Computed values

When orthorhombic HfSiTe4 (space group Cmc21) is calculated with r2SCAN+rVV10, the calculated band gap is 0.54 eV.

We ran hybrid DFT (HSE06) on a randomly mixed alloy of CuGa(Te1−xSx)2 (x = 0.75) (space group I-42d) and found that its calculated band gap is 1.56 eV.

We ran hybrid DFT (HSE06) on a randomly mixed alloy of LaVxSc1−xO3 (x = 0.875) (space group P21/c) and found that its calculated band gap is 2.68 eV.

When tetragonal Zr4Fe4Si7 (space group I4/mmm) is calculated with DFT (r2SCAN), the calculated band gap is 0.00 eV.

We ran hybrid DFT (HSE06) on a randomly mixed alloy of (VxAl1−x)2O3 (x = 0.875) (space group C2/c) and found that its calculated band gap is 2.20 eV.

When a randomly mixed alloy of (LuxDy1−x)2O3 (x = 0.25) (space group Ia-3) is calculated with hybrid DFT (HSE06) (remark: 4f levels left out), the calculated band gap is 5.43 eV.

When a randomly mixed alloy of Ta2.625Ru0.375N5 (space group Cmcm) is calculated with hybrid DFT (HSE06), the calculated band gap is 1.02 eV.

We ran hybrid DFT (HSE06) on a randomly mixed alloy of AgGa(Te1−xSx)2 (x = 0.375) (space group I-42d) and found that its calculated band gap is 1.38 eV.

When monoclinic MgV8O20 (space group Pm) is calculated with r2SCAN+U+rVV10, the calculated band gap is 0.00 eV.

We ran r2SCAN+rVV10 on orthorhombic Ca3Ir (space group Cmcm) and found that its calculated band gap is 0.00 eV.

When a random alloy of Ta1.75V0.25O5 (space group C2/c) is calculated with hybrid DFT (HSE06), the calculated band gap is 3.54 eV.

When hexagonal Nb3VS6 (space group P6322) is calculated with DFT (r2SCAN), the calculated band gap is 0.00 eV.

When a randomly mixed alloy of InxGa1−xSe (x = 0.104) (space group P63/mmc) is calculated with hybrid DFT (HSE06), the calculated band gap is 1.79 eV.

We ran hybrid DFT (HSE06) on a random alloy of B0.933Ir0.067As (space group F-43m) and found that its calculated band gap is 0.49 eV.

We ran r2SCAN+rVV10 on monoclinic Tl2SnSeS (space group P21/m) and found that its calculated band gap is 0.58 eV.

When a randomly mixed alloy of Ba5V2.5Co2.5O14 (space group C2/m) is calculated with hybrid DFT (HSE06), the calculated band gap is 1.68 eV.